compound & system & functional & remark & energy change on moving the solute from a substitutional site in bulk NiSi to the most stable segregation site [eV] \\
\hline
Zn_Si substitutional defect at the (011) twin boundary in MnP-type NiSi & A = 0.66 nm² per solute & r2SCAN & not checked against measurements & 0.09 \\